Calculations on fluorine on the oxygen site next to zinc on the aluminum site in alpha-Al2O3 (space group R-3c) (charge state -2) with r2SCAN meta-GGA (remark: such values missed their lab check, which had only other elements) yield an Al 2p binding energy shift relative to defect-free bulk in the initial-state approximation (single atom 1.9 Å from the defect centre) of -0.41 eV, an Al 2p binding energy shift relative to defect-free bulk in the initial-state approximation (single atom 2.1 Å from the defect centre) of -0.55 eV, an Al 2p binding energy shift relative to defect-free bulk in the initial-state approximation (single atom 2.4 Å from the defect centre) of -1.01 eV, an Al 2p binding energy shift relative to defect-free bulk in the initial-state approximation (single atom 3.1 Å from the defect centre) of -0.67 eV and an Al 2p binding energy shift relative to defect-free bulk in the initial-state approximation (single atom 3.4 Å from the defect centre) of -1.33 eV.